crystal  symmetry  method  remark  excess enthalpy over a mechanical mixture of P4/mmm PdNi2Zn3 and P4/mmm PdNi2Cd3 [meV/atom]
tetragonal ordered PdNi2Zn2.5Cd0.5  #139  rev-vdW-DF2  doubtful: it includes the strain energy of another functional's geometry  20.57